Relaxed structures from a DFT study of a C vacancy near the interface of SiO2 on 4H-SiC(11-20)

They can include metastable forms and reference structures, such as a clean host or a free molecule. Learned potentials proposed many of the starting structures, and made any amorphous part.

A periodic cell (C159H8O114Si212), relaxed in HSE06:
493
Lattice="10.6618 10.0772 0 -10.6618 10.0772 0 0.455 0.5969 26.1351" pbc="T T T"
C -2.563 12.189 0.546
C 8.103 12.189 0.541
C -4.251 9.521 0.643
C 6.418 9.518 0.621
Si -7.859 10.224 0.631
Si 2.798 10.229 0.631
C -7.834 12.149 0.598
C 2.825 12.15 0.594
Si 4.57 5.189 0.736
C -6.111 7.071 0.662
C 4.552 7.077 0.666
Si -4.319 7.62 0.68
Si 6.345 7.619 0.674
Si -2.548 10.287 0.742
Si 8.12 10.286 0.727
Si 4.574 15.259 0.728
C -0.612 17.296 0.746
Si 1.026 2.634 0.787
C 0.938 4.529 0.795
C -4.322 4.595 0.836
Si -0.736 5.35 0.803
C -0.609 7.218 0.759
C -9.582 9.509 0.757
C 1.076 9.511 0.757
Si 1.024 12.711 0.777
Si -4.333 12.804 0.788
Si 6.332 12.803 0.781
C 0.936 14.606 0.792
C -4.327 14.674 0.837
Si -0.738 15.427 0.8
Si 1.177 7.668 0.903
Si 1.174 17.744 0.901
Si -1.637 2.727 2.147
Si -1.639 12.804 2.149
Si 0.131 0.17 2.23
C -3.386 7.107 2.235
C 7.276 7.106 2.229
Si -1.61 7.77 2.249
C -6.985 9.613 2.203
C 3.677 9.615 2.198
C -1.644 9.656 2.248
C 9.02 9.657 2.236
Si -5.21 10.223 2.183
Si 0.129 10.246 2.233
Si 5.452 10.224 2.165
Si -6.961 12.742 2.196
Si 3.7 12.742 2.189
C 3.688 14.626 2.247
Si -1.61 17.848 2.239
C 0.124 2.054 2.277
C 3.688 4.549 2.254
C -1.63 4.618 2.283
Si -3.406 5.224 2.322
Si 1.917 5.161 2.301
Si -6.939 7.709 2.254
Si 3.724 7.712 2.256
C -5.199 12.111 2.273
C 0.122 12.13 2.269
C 5.464 12.112 2.265
C -1.632 14.695 2.28
Si 1.916 15.236 2.297
Si -3.408 15.301 2.321
C 1.99 7.031 2.385
C 1.988 17.107 2.38
C -4.299 9.615 3.739
C 6.364 9.616 3.724
Si 2.806 10.244 3.748
C -7.863 12.135 3.749
C 2.798 12.135 3.742
C -2.524 12.164 3.73
C 8.139 12.165 3.726
Si 1.019 2.68 3.804
C -4.306 4.572 3.821
C 1.024 4.561 3.83
Si -0.743 5.213 3.815
Si 4.585 5.199 3.789
C -6.041 7.098 3.778
C -0.737 7.114 3.794
C 4.621 7.098 3.781
Si -4.275 7.731 3.774
Si 1.044 7.72 3.834
Si 6.387 7.732 3.768
C -9.627 9.608 3.768
C 1.034 9.609 3.769
Si -7.856 10.243 3.754
Si -2.529 10.272 3.772
Si 8.134 10.272 3.762
Si -4.305 12.758 3.791
Si 1.018 12.755 3.798
Si 6.357 12.759 3.785
C -4.307 14.648 3.822
C 1.023 14.637 3.825
Si -0.744 15.289 3.812
Si 4.585 15.276 3.785
C -0.737 17.191 3.785
Si 1.044 17.796 3.829
Si 0.143 0.169 5.309
C 0.137 2.06 5.333
Si -1.636 2.695 5.294
C -1.633 4.582 5.337
C 3.697 4.574 5.324
Si -3.409 5.209 5.34
Si 1.924 5.205 5.346
C -3.396 7.105 5.315
C 7.265 7.104 5.308
Si -6.951 7.724 5.31
Si -1.626 7.735 5.324
Si 3.71 7.725 5.312
C -6.964 9.613 5.295
C -1.639 9.625 5.308
C 3.698 9.613 5.284
C 9.025 9.626 5.297
Si -5.189 10.244 5.293
Si 0.141 10.245 5.312
Si 5.473 10.246 5.279
C -5.191 12.137 5.323
C 0.135 12.135 5.329
C 5.471 12.138 5.315
Si -6.968 12.761 5.296
Si -1.637 12.77 5.296
Si 3.693 12.761 5.29
C -1.634 14.657 5.334
C 3.697 14.651 5.318
Si -3.409 15.285 5.338
Si 1.923 15.28 5.341
C 1.934 17.176 5.35
Si -1.627 17.812 5.315
C 1.935 7.1 5.358
C -6.062 7.103 6.842
C 4.601 7.101 6.848
Si -4.287 7.729 6.847
Si 6.374 7.731 6.836
C -9.627 9.618 6.847
C -4.298 9.617 6.836
C 6.366 9.618 6.819
Si -7.851 10.247 6.837
Si 2.809 10.247 6.822
Si -2.523 10.25 6.845
Si 8.141 10.253 6.833
C -7.855 12.142 6.837
C -2.526 12.144 6.84
C 2.805 12.14 6.827
C 8.138 12.146 6.836
C -0.733 17.184 6.848
Si 1.03 2.69 6.866
C -4.296 4.579 6.866
C 1.037 4.579 6.878
Si -0.738 5.213 6.864
Si 4.593 5.207 6.855
C -0.73 7.108 6.858
Si 1.044 7.731 6.879
C 1.033 9.617 6.851
Si -4.301 12.764 6.856
Si 1.028 12.763 6.863
Si 6.36 12.767 6.85
C -4.297 14.653 6.867
C 1.034 14.652 6.872
Si -0.738 15.287 6.86
Si 4.591 15.285 6.852
Si 1.042 17.806 6.867
C 3.701 9.616 8.348
C 0.142 2.071 8.408
Si -1.634 2.695 8.38
C -1.624 4.583 8.392
C 3.705 4.579 8.393
Si -3.401 5.213 8.394
Si 1.931 5.212 8.409
C -3.39 7.108 8.381
C 1.94 7.108 8.416
C 7.268 7.104 8.368
Si -6.953 7.728 8.374
Si -1.614 7.733 8.392
Si 3.71 7.733 8.379
C -6.962 9.618 8.375
C -1.633 9.621 8.382
C 9.033 9.621 8.367
Si -5.187 10.248 8.377
Si 0.142 10.249 8.393
Si 5.475 10.251 8.356
C -5.191 12.143 8.394
C 0.137 12.142 8.405
C 5.47 12.144 8.382
Si -6.966 12.767 8.375
Si -1.636 12.767 8.384
Si 3.693 12.766 8.366
C -1.628 14.656 8.389
C 3.702 14.655 8.385
Si -3.4 15.287 8.389
Si 1.928 15.285 8.402
C 1.933 17.182 8.396
Si -1.62 17.81 8.377
Si 0.146 20.331 8.384
C -4.288 4.582 9.925
C 1.049 4.588 9.948
Si -0.728 5.215 9.922
Si 4.607 5.211 9.917
C -6.055 7.103 9.894
C -0.707 7.109 9.926
C 4.619 7.099 9.916
Si -4.281 7.732 9.911
Si 6.388 7.74 9.89
C -9.626 9.626 9.921
C -4.301 9.624 9.917
C 1.032 9.625 9.932
C 6.368 9.623 9.886
Si -7.851 10.248 9.914
Si 2.808 10.245 9.88
Si -2.523 10.25 9.919
Si 8.143 10.253 9.897
C -7.857 12.148 9.906
C -2.53 12.145 9.923
C 2.8 12.138 9.888
C 8.134 12.146 9.913
Si -4.302 12.765 9.933
Si 1.026 12.765 9.948
Si 6.358 12.77 9.924
C -4.287 14.654 9.927
C 1.041 14.655 9.939
Si -0.73 15.286 9.915
Si 4.598 15.285 9.92
C -0.729 17.182 9.911
Si 1.047 17.81 9.927
Si 1.028 2.698 9.953
Si 1.068 7.74 9.956
C -1.615 4.582 11.446
C -3.365 7.112 11.433
C 7.274 7.104 11.423
Si -6.942 7.716 11.423
Si 3.746 7.752 11.438
C 3.701 9.618 11.389
C 9.04 9.624 11.422
Si 5.461 10.263 11.415
Si -6.976 12.763 11.438
Si 3.679 12.76 11.422
C 3.71 14.644 11.448
C -1.616 14.659 11.447
Si -3.387 15.29 11.445
Si -1.596 17.819 11.447
C 0.127 2.085 11.508
Si -1.645 2.694 11.451
C 3.717 4.594 11.462
Si -3.392 5.215 11.455
Si 1.941 5.221 11.487
C 1.985 7.112 11.523
Si -1.594 7.742 11.453
C -6.967 9.611 11.452
C -1.639 9.629 11.45
Si -5.202 10.256 11.454
Si 0.142 10.256 11.485
C -5.203 12.153 11.481
C 0.122 12.158 11.508
C 5.459 12.151 11.456
Si -1.644 12.769 11.459
Si 1.944 15.286 11.472
C 1.945 17.183 11.452
Si 0.145 20.34 11.458
C -5.997 7.04 12.89
Si -4.265 7.744 12.945
Si 6.384 7.773 12.915
C 6.355 9.635 12.919
Si 8.117 10.225 12.944
C -7.915 12.126 12.912
C 2.747 12.108 12.882
C -4.27 4.578 13
C 1.094 4.627 13.045
Si -0.703 5.235 12.959
Si 4.608 5.152 13.004
C -0.695 7.114 12.981
C -4.339 9.64 12.988
C 1.025 9.622 13.009
Si -7.88 10.239 12.985
Si -2.554 10.231 12.987
Si 2.812 10.215 12.966
C -2.567 12.136 12.996
C 8.098 12.123 12.973
Si -4.323 12.771 13.037
Si 6.343 12.772 13.011
C -4.276 14.681 13.005
C 1.092 14.697 13.041
Si 4.607 15.233 12.996
Si -0.695 15.307 12.958
C -0.692 17.191 12.981
Si 1.092 17.824 13
C 1.016 19.701 12.995
Si 1.023 2.731 13.064
Si 1.091 7.758 13.076
Si 1.04 12.791 13.057
C 3.811 9.602 14.278
Si -1.681 2.726 14.428
C 7.25 7.162 14.447
Si -6.789 7.689 14.386
C 8.998 9.557 14.434
Si 3.583 12.636 14.414
Si -7.077 12.703 14.421
Si -1.658 12.802 14.443
C -1.623 4.607 14.462
Si -3.374 5.3 14.484
C -3.39 7.162 14.49
Si -1.634 7.7 14.488
C -6.935 9.534 14.482
C -1.638 9.556 14.461
Si 0.092 10.195 14.54
Si 5.438 10.226 14.488
Si 10.706 10.217 14.492
C 5.38 12.129 14.516
C -1.616 14.687 14.464
Si -3.362 15.385 14.488
C 2.092 17.289 14.52
Si -1.636 17.785 14.486
C 0.066 2.035 14.588
C 3.745 4.551 14.575
Si 1.997 5.356 14.594
Si -5.204 10.231 14.578
C -5.298 12.141 14.57
C 0.089 12.106 14.6
C 3.733 14.564 14.569
Si 2.01 15.402 14.585
C 1.966 7.214 14.654
Si 3.513 8.178 15.221
H 8.491 9.938 15.328
H -2.134 9.92 15.368
H -7.786 12.249 15.634
H 2.89 12.178 15.631
O -5.893 7.28 15.724
O 4.818 7.267 15.664
O -4.236 5.014 15.841
O 0.964 4.983 15.8
O -0.925 6.913 15.797
O -7.601 9.491 15.783
O -4.446 9.471 15.825
O 6.222 9.485 15.751
O 5.511 12.758 15.822
O 0.964 15.162 15.808
O -0.99 17.004 15.82
O 0.565 19.537 15.839
Si -0.633 5.29 15.894
Si 6.319 7.855 15.922
O 0.577 9.456 15.919
O 8.457 12.411 15.948
O -5.194 12.802 15.862
O -4.215 15.101 15.85
Si -0.642 15.401 15.895
Si 1.793 18.49 15.946
O 0.332 2.402 15.985
Si -4.356 7.824 15.962
O -2.18 12.423 15.968
O 0.36 12.537 15.977
Si 4.996 14.331 15.964
Si -5.666 14.396 15.991
Si 1.367 8.077 16.279
O 2.866 8.563 16.678
Si -0.979 2.797 16.931
Si -0.945 12.899 16.938
O -1.063 4.417 17.198
O -1.047 14.519 17.203
O 1.661 17.702 17.338
O 4.327 4.641 17.411
O -3.709 7.48 17.412
O 6.965 7.522 17.378
O 4.352 14.619 17.403
O 0.918 7.287 17.629
O -0.981 2.082 18.343
O -0.923 12.172 18.346
Si -3.547 8.093 18.916
Si 7.037 8.122 18.895
Si 1.62 17.889 18.94
Si 4.42 4.348 18.992
O -2.159 8.927 19.005
O 8.419 8.975 19.02
Si 4.499 14.32 18.974
Si 1.41 7.696 19.123
O -4.9 8.95 19.12
O 5.61 8.874 19.062
O 2.998 7.964 19.253
O -7.504 8.133 19.301
O 3.985 12.845 19.301
O -6.796 12.963 19.294
O 0.454 18.963 19.269
O 6.051 14.414 19.387
O -4.696 14.505 19.422
O 0.497 8.977 19.502
O 3.578 10.377 19.585
O -6.852 10.508 19.622
O 3.539 5.383 19.835
Si 4.171 8.919 19.8
O 3.647 15.382 19.816
O 1.319 16.558 19.82
Si -1.372 2.13 19.906
Si -6.314 9.039 19.877
Si -1.389 12.263 19.887
O -2.936 12.67 19.992
Si -0.955 19.304 19.99
O -3.465 7.056 20.144
O 7.152 7.096 20.131
Si -0.978 9.281 20.072
O 7.742 12.564 20.113
O 1.16 6.468 20.155
Si 3.254 11.777 20.238
O 1.673 1.892 20.31
Si -7.384 11.844 20.266
O 1.675 12.095 20.264
O -1.145 10.813 20.505
O 9.633 10.754 20.466
Si -3.842 13.835 20.619
Si 6.83 13.771 20.65
O -0.503 3.183 20.762
O -0.529 13.315 20.752
Si 2.407 15.795 20.758
Si 2.356 5.667 20.901
Si 0.958 13.082 21.318
O -2.961 14.979 21.317
Si 0.962 2.897 21.358
O -2.97 4.852 21.351
O -1.086 8.47 21.445
O 4.414 8.582 21.367
O -6.106 8.675 21.435
O 1.705 14.506 21.407
O -0.993 18.5 21.381
O 1.76 4.29 21.468
Si -3.521 6.342 21.593
Si -3.521 16.461 21.58
O 3.709 11.792 21.786
O -6.956 11.906 21.818
O -4.822 13.288 21.752
O 5.782 13.28 21.75
O 2.987 16.702 21.974
O -5.05 6.368 22.133
O 2.994 6.497 22.136
O 5.628 6.384 22.158
Si 4.349 7.344 22.399
Si -6.293 7.373 22.375
Si 4.97 12.249 22.665
Si -5.667 12.305 22.683
O -2.587 17.101 22.731
O 0.971 2.233 22.844
O -2.61 6.98 22.767
O 1.003 12.404 22.796
Si -1.696 18.441 22.826
Si -1.759 8.344 22.888
O -4.801 11.011 23.043
O 5.885 10.985 23.017
O -2.761 9.546 23.236
O 7.982 9.59 23.159
O -6.293 7.866 23.91
O 4.394 7.907 23.91
Si 7.18 10.743 23.949
O -0.577 8.27 23.999
Si -3.516 10.753 23.981
O -2.602 12.094 23.968
O 8.062 12.104 23.96
O -6.116 13.024 24.043
O 4.498 12.96 24.026
O -0.542 18.362 23.967
O -0.623 3.757 24.082
O -0.632 13.837 24.079
Si 0.846 3.101 24.199
Si 0.853 13.215 24.182
O 2.21 3.989 24.37
O 2.214 14.105 24.37
O -3.066 4.556 24.468
O -3.071 14.63 24.467
Si -2.021 3.297 24.775
Si -2.026 13.371 24.778
Si 3.634 3.668 25.142
Si 3.635 13.734 25.13
Si -6.71 8.336 25.386
Si 3.958 8.348 25.388
Si -0.37 8.973 25.431
O -4.206 10.505 25.448
O 6.478 10.47 25.41
Si -0.36 19.052 25.412
Si -2.886 5.788 25.532
O -3.207 7.408 25.494
O 7.451 7.405 25.486
O -6.798 9.972 25.493
O 3.868 9.984 25.496
O 9.152 10.109 25.544
O 4.329 15.152 25.546
Si -2.891 15.862 25.532
O 0.968 20.023 25.549
O 4.302 5.096 25.56
O 0.961 9.943 25.551
O -1.516 10.11 25.562
O 0.765 12.525 25.649
O 0.752 2.439 25.675
O -1.279 5.643 25.705
O 2.474 7.74 25.722
H 6.013 12.968 25.748
O -1.284 15.717 25.704
O 2.468 17.809 25.721
H -4.654 12.977 25.758
H 1.917 5.524 26.059
H 1.915 15.601 26.056

A periodic cell (C159H8O114Si212, charge -1, net moment 1 μB), relaxed in HSE06:
493
Lattice="10.6618 10.0772 0 -10.6618 10.0772 0 0.455 0.5969 26.1351" pbc="T T T"
C -2.561 12.189 0.546
C 8.105 12.19 0.541
C -4.248 9.521 0.645
C 6.42 9.518 0.62
Si -7.858 10.224 0.632
Si 2.8 10.228 0.631
C -7.833 12.149 0.598
C 2.827 12.15 0.593
Si 4.571 5.189 0.737
C -6.11 7.072 0.661
C 4.553 7.077 0.664
Si -4.317 7.62 0.682
Si 6.347 7.619 0.674
Si -2.545 10.286 0.744
Si 8.122 10.286 0.727
Si 4.575 15.259 0.729
C -0.61 17.296 0.745
Si 1.027 2.634 0.789
C 0.94 4.53 0.796
C -4.32 4.596 0.836
Si -0.734 5.351 0.806
C -0.607 7.218 0.759
C -9.581 9.509 0.756
C 1.078 9.511 0.757
Si 1.026 12.711 0.778
Si -4.332 12.804 0.79
Si 6.333 12.803 0.782
C 0.938 14.607 0.792
C -4.325 14.674 0.837
Si -0.737 15.427 0.801
Si 1.179 7.668 0.904
Si 1.175 17.744 0.902
Si -1.636 2.727 2.15
Si 0.133 0.17 2.232
C -3.383 7.107 2.234
C 7.278 7.107 2.227
C -6.983 9.613 2.203
C 3.679 9.615 2.197
C -1.641 9.656 2.248
C 9.022 9.657 2.235
Si -5.208 10.223 2.185
Si 0.131 10.246 2.235
Si 5.454 10.224 2.166
Si -6.96 12.742 2.198
Si 3.701 12.742 2.19
Si -1.638 12.804 2.151
C 3.69 14.626 2.247
Si -1.609 17.848 2.24
C 0.125 2.054 2.277
C 3.69 4.55 2.254
C -1.628 4.619 2.283
Si -3.405 5.224 2.324
Si 1.919 5.161 2.304
Si -6.937 7.709 2.255
Si 3.726 7.712 2.258
Si -1.607 7.77 2.251
C -5.197 12.111 2.273
C 0.123 12.13 2.269
C 5.465 12.112 2.263
C -1.63 14.695 2.28
Si 1.917 15.236 2.298
Si -3.407 15.301 2.323
C 1.992 7.031 2.385
C 1.99 17.107 2.38
C -4.297 9.615 3.739
C 6.365 9.617 3.722
Si 2.809 10.243 3.75
C -7.861 12.135 3.748
C 2.8 12.136 3.74
C -2.522 12.164 3.729
C 8.141 12.166 3.725
Si 1.021 2.68 3.807
C -4.304 4.572 3.821
C 1.027 4.562 3.83
Si -0.74 5.214 3.818
Si 4.587 5.199 3.792
C -6.039 7.098 3.777
C -0.734 7.114 3.794
C 4.622 7.099 3.779
Si -4.272 7.732 3.777
Si 1.047 7.72 3.838
Si 6.388 7.732 3.768
C -9.625 9.608 3.767
C 1.036 9.609 3.769
Si -7.854 10.243 3.755
Si -2.527 10.272 3.775
Si 8.135 10.273 3.763
Si -4.304 12.758 3.794
Si 1.019 12.755 3.8
Si 6.358 12.759 3.787
C -4.305 14.648 3.822
C 1.024 14.637 3.824
Si -0.743 15.29 3.814
Si 4.587 15.276 3.786
C -0.736 17.191 3.784
Si 1.046 17.796 3.83
Si 0.144 0.17 5.311
C 0.138 2.06 5.333
Si -1.634 2.695 5.296
C -1.63 4.582 5.337
C 3.699 4.574 5.324
Si -3.406 5.21 5.342
C -3.392 7.105 5.315
C 7.266 7.105 5.305
Si -6.948 7.724 5.312
Si -1.622 7.735 5.328
Si 3.713 7.725 5.317
C -6.962 9.613 5.294
C -1.636 9.625 5.307
C 3.7 9.614 5.282
C 9.026 9.626 5.295
Si -5.187 10.244 5.295
Si 0.144 10.245 5.316
Si 5.474 10.246 5.28
C -5.19 12.136 5.321
C 0.136 12.135 5.328
C 5.472 12.139 5.313
Si -6.967 12.761 5.299
Si -1.636 12.77 5.298
Si 3.694 12.762 5.291
C -1.634 14.657 5.333
C 3.698 14.652 5.317
Si -3.409 15.286 5.341
Si 1.924 15.28 5.343
C 1.937 17.176 5.349
Si -1.626 17.812 5.316
Si 1.927 5.205 5.35
C 1.937 7.101 5.36
C -6.058 7.104 6.84
C 4.601 7.103 6.848
Si -4.282 7.73 6.85
Si 6.374 7.73 6.837
C -9.626 9.618 6.846
C -4.296 9.617 6.835
C 6.367 9.619 6.815
Si -7.85 10.247 6.838
Si 2.813 10.246 6.826
Si -2.52 10.25 6.848
Si 8.141 10.254 6.834
C -7.854 12.141 6.835
C -2.526 12.143 6.838
C 2.805 12.141 6.824
C 8.139 12.148 6.834
C -0.731 17.184 6.845
Si 1.032 2.691 6.87
C -4.294 4.581 6.866
C 1.04 4.58 6.88
Si -0.733 5.214 6.868
Si 4.592 5.209 6.862
C -0.725 7.109 6.859
Si 1.051 7.731 6.889
C 1.035 9.618 6.851
Si -4.302 12.764 6.859
Si 1.028 12.762 6.865
Si 6.361 12.768 6.851
C -4.297 14.653 6.866
C 1.034 14.652 6.871
Si -0.739 15.288 6.862
Si 4.593 15.287 6.854
Si 1.043 17.806 6.869
C 3.702 9.619 8.347
C 0.143 2.073 8.407
Si -1.632 2.698 8.383
C -1.621 4.586 8.393
C 3.706 4.576 8.394
Si -3.396 5.216 8.395
Si 1.936 5.214 8.416
C -3.382 7.11 8.381
C 1.947 7.109 8.42
C 7.271 7.105 8.359
Si -6.952 7.726 8.374
Si -1.601 7.733 8.4
Si 3.718 7.731 8.397
C -6.961 9.614 8.371
C -1.63 9.62 8.382
C 9.033 9.623 8.363
Si -5.187 10.247 8.379
Si 0.147 10.247 8.399
Si 5.475 10.252 8.359
C -5.191 12.14 8.392
C 0.137 12.142 8.402
C 5.47 12.148 8.379
Si -6.967 12.765 8.379
Si -1.637 12.767 8.386
Si 3.692 12.77 8.365
C -1.63 14.655 8.386
C 3.702 14.658 8.382
Si -3.404 15.287 8.394
Si 1.926 15.286 8.404
C 1.933 17.182 8.395
Si -1.622 17.81 8.377
Si 0.145 20.332 8.386
C -4.286 4.588 9.922
Si -0.718 5.219 9.926
Si 4.601 5.21 9.934
C -6.053 7.103 9.892
C -0.685 7.113 9.932
C 4.623 7.098 9.916
Si -4.277 7.731 9.911
Si 6.385 7.734 9.888
C -9.629 9.623 9.918
C -4.3 9.619 9.914
C 1.038 9.627 9.933
C 6.368 9.627 9.883
Si -7.855 10.243 9.911
Si -2.521 10.249 9.92
Si 2.813 10.255 9.884
Si 8.139 10.255 9.897
C -7.861 12.132 9.899
C -2.532 12.142 9.919
C 2.795 12.15 9.88
C 8.135 12.151 9.91
Si -4.306 12.764 9.937
Si 1.023 12.769 9.948
Si 6.359 12.779 9.921
C -4.292 14.65 9.925
C 1.034 14.658 9.937
Si -0.74 15.288 9.918
Si 4.598 15.287 9.92
C -0.734 17.183 9.909
Si 1.04 17.808 9.927
Si 1.034 2.7 9.956
C 1.055 4.592 9.954
Si 1.108 7.74 9.984
Si -1.641 2.701 11.449
C -1.611 4.586 11.444
C -3.359 7.112 11.431
C 7.265 7.108 11.416
Si -6.947 7.713 11.421
C -6.97 9.602 11.448
C -1.635 9.626 11.448
C 9.037 9.627 11.417
C 3.702 9.656 11.375
Si 5.46 10.288 11.413
C 5.46 12.175 11.447
Si -6.979 12.751 11.434
Si 3.676 12.765 11.417
C 3.704 14.649 11.445
C -1.63 14.658 11.443
Si -1.62 17.818 11.444
C 0.128 2.085 11.505
C 3.71 4.549 11.452
Si -3.388 5.216 11.454
Si 1.968 5.229 11.498
C 2.053 7.123 11.549
Si -1.583 7.74 11.454
Si 3.886 7.784 11.527
Si -5.204 10.25 11.452
Si 0.147 10.255 11.486
C -5.205 12.139 11.476
C 0.119 12.159 11.505
Si -1.65 12.769 11.459
Si -3.41 15.294 11.455
Si 1.936 15.288 11.471
C 1.938 17.183 11.45
Si 0.139 20.338 11.456
Si 6.236 7.816 12.836
C -5.998 7.038 12.886
Si -4.265 7.741 12.941
C 6.367 9.688 12.91
Si 8.112 10.24 12.936
C -7.917 12.106 12.909
C 2.743 12.117 12.879
C -4.272 4.583 12.998
C 1.099 4.624 13.048
Si 4.562 5.125 13.035
Si -0.692 5.236 12.959
C -0.682 7.115 12.98
C -4.34 9.631 12.984
C 1.03 9.623 13.011
Si -7.888 10.229 12.982
Si -2.554 10.228 12.982
Si 2.819 10.221 12.954
C -2.57 12.125 12.991
C 8.104 12.139 12.967
Si -4.33 12.766 13.034
Si 6.345 12.777 13.007
C -4.296 14.651 12.999
C 1.079 14.699 13.037
Si 4.602 15.234 12.994
Si -0.714 15.308 12.953
C -0.709 17.191 12.974
Si 1.075 17.821 12.997
C 1.008 19.696 12.992
Si 1.029 2.728 13.063
Si 1.118 7.753 13.078
Si 1.034 12.794 13.053
C 3.816 9.596 14.267
Si -1.679 2.731 14.422
C 7.181 7.173 14.392
Si -6.793 7.682 14.382
C 8.986 9.56 14.426
Si -7.092 12.65 14.444
Si 3.579 12.639 14.41
Si -1.671 12.806 14.435
C -1.623 4.611 14.461
Si -3.374 5.301 14.48
C -3.387 7.161 14.486
Si -1.629 7.7 14.483
C -6.937 9.524 14.479
C -1.64 9.554 14.455
Si 0.089 10.197 14.535
Si 5.443 10.234 14.473
Si 10.694 10.211 14.488
C 5.376 12.137 14.514
C -1.644 14.691 14.453
Si -3.406 15.395 14.461
C 2.085 17.286 14.513
Si -1.696 17.785 14.454
C 0.063 2.032 14.586
C 3.707 4.463 14.614
Si 2.005 5.338 14.608
Si -5.204 10.222 14.573
C -5.296 12.121 14.571
C 0.08 12.111 14.596
C 3.722 14.569 14.569
Si 1.991 15.404 14.581
C 1.966 7.205 14.67
Si 3.507 8.183 15.227
H 8.474 9.94 15.316
H -2.137 9.919 15.361
H -7.783 12.096 15.626
H 2.888 12.177 15.627
O -5.894 7.269 15.718
O 4.794 7.272 15.703
O 6.215 9.489 15.743
O -4.24 5.019 15.837
O 0.953 4.983 15.809
O -0.932 6.917 15.803
O -7.598 9.472 15.785
O -4.449 9.461 15.824
O 5.504 12.766 15.822
O -4.24 15.095 15.836
O 0.931 15.182 15.797
O -1.049 17.01 15.8
O 0.562 19.536 15.837
Si -0.639 5.294 15.894
Si 6.303 7.854 15.898
O 0.559 9.456 15.919
O 8.452 12.416 15.942
O -5.179 12.771 15.869
Si -0.679 15.414 15.877
Si 1.786 18.484 15.937
O 0.327 2.399 15.986
Si -4.357 7.816 15.954
O -2.185 12.422 15.964
O 0.355 12.546 15.973
Si 4.99 14.338 15.957
Si -5.677 14.359 15.988
Si 1.359 8.079 16.275
O 2.847 8.592 16.678
Si -0.985 2.801 16.923
Si -0.953 12.911 16.927
O -1.075 4.419 17.198
O -1.066 14.529 17.193
O 1.652 17.695 17.332
O 4.335 4.613 17.419
O -3.718 7.476 17.413
O 6.968 7.53 17.358
O 4.351 14.627 17.402
O 0.915 7.289 17.632
O -0.989 2.087 18.339
O -0.926 12.188 18.34
Si -3.549 8.095 18.91
Si 7.045 8.116 18.874
Si 1.625 17.88 18.931
Si 4.427 4.339 18.996
O -2.156 8.921 19.003
O 8.428 8.969 19.014
Si 4.503 14.32 18.968
Si 1.415 7.699 19.118
O 5.621 8.87 19.065
O -4.896 8.962 19.123
O 3.005 7.961 19.253
O -7.493 8.112 19.288
O 3.983 12.847 19.297
O -6.765 12.949 19.317
O 0.467 18.959 19.273
O 6.055 14.408 19.384
O -4.693 14.517 19.439
O 0.504 8.982 19.503
O 3.586 10.377 19.579
O -6.881 10.491 19.627
O 3.531 5.368 19.835
Si 4.179 8.918 19.794
O 3.656 15.379 19.822
O 1.323 16.552 19.817
Si -1.372 2.129 19.901
Si -6.316 9.03 19.871
Si -1.389 12.268 19.881
O -2.936 12.672 20
Si -0.948 19.302 19.983
O -3.473 7.06 20.143
O 7.164 7.089 20.115
Si -0.974 9.283 20.065
O 7.741 12.558 20.123
O 1.163 6.476 20.157
Si 3.257 11.775 20.232
O 1.677 1.907 20.311
Si -7.383 11.837 20.274
O 1.678 12.088 20.265
O -1.144 10.815 20.494
O 9.641 10.754 20.458
Si -3.84 13.837 20.628
Si 6.831 13.77 20.649
O -0.506 3.184 20.761
O -0.526 13.313 20.753
Si 2.412 15.791 20.756
Si 2.355 5.67 20.9
O -2.97 4.854 21.347
Si 0.961 13.078 21.316
O -2.958 14.978 21.328
Si 0.959 2.905 21.359
O -1.082 8.476 21.443
O 4.414 8.59 21.365
O -6.109 8.667 21.43
O 1.71 14.501 21.405
O -0.985 18.505 21.38
O 1.748 4.301 21.479
Si -3.521 6.344 21.59
Si -3.516 16.466 21.568
O 3.714 11.791 21.782
O -6.954 11.891 21.827
O -4.821 13.285 21.76
O 5.782 13.285 21.752
O 2.987 16.697 21.976
O -5.048 6.367 22.138
O 5.633 6.393 22.147
O 2.999 6.5 22.133
Si 4.353 7.35 22.394
Si -6.294 7.37 22.375
Si -5.666 12.299 22.688
Si 4.972 12.251 22.663
O -2.586 17.109 22.722
O 0.971 2.236 22.843
O -2.607 6.982 22.761
O 1.005 12.402 22.797
Si -1.692 18.446 22.821
Si -1.755 8.346 22.885
O -4.798 11.007 23.047
O 5.889 10.989 23.016
O -2.757 9.546 23.236
O 7.987 9.596 23.156
O -6.294 7.868 23.909
O 4.396 7.908 23.908
Si 7.183 10.747 23.948
O -0.575 8.27 23.998
Si -3.511 10.752 23.984
O -2.6 12.094 23.969
O 8.065 12.108 23.959
O -6.116 13.019 24.047
O 4.496 12.959 24.024
O -0.541 18.364 23.966
O -0.62 3.76 24.083
O -0.631 13.836 24.079
Si 0.849 3.104 24.199
Si 0.855 13.215 24.182
O 2.213 3.99 24.369
O 2.216 14.106 24.369
O -3.063 4.559 24.468
O -3.068 14.63 24.467
Si -2.019 3.3 24.777
Si -2.023 13.371 24.78
Si 3.636 3.667 25.144
Si 3.636 13.734 25.131
Si -6.709 8.337 25.386
Si 3.96 8.348 25.387
Si -0.368 8.973 25.432
O -4.203 10.504 25.449
O 6.481 10.471 25.408
Si -0.359 19.052 25.412
Si -2.885 5.789 25.535
O -3.205 7.409 25.494
O 7.452 7.404 25.484
O -6.797 9.973 25.493
O 3.869 9.984 25.494
O 9.154 10.11 25.542
O 4.332 15.152 25.544
Si -2.89 15.862 25.533
O 0.97 20.023 25.548
O 4.306 5.095 25.559
O 0.961 9.944 25.551
O -1.515 10.11 25.562
O 0.768 12.526 25.648
O 0.754 2.44 25.674
O -1.277 5.644 25.706
O 2.476 7.741 25.721
H 6.017 12.971 25.746
O -1.282 15.718 25.703
O 2.469 17.81 25.72
H -4.651 12.977 25.757
H 1.919 5.524 26.059
H 1.917 15.602 26.056
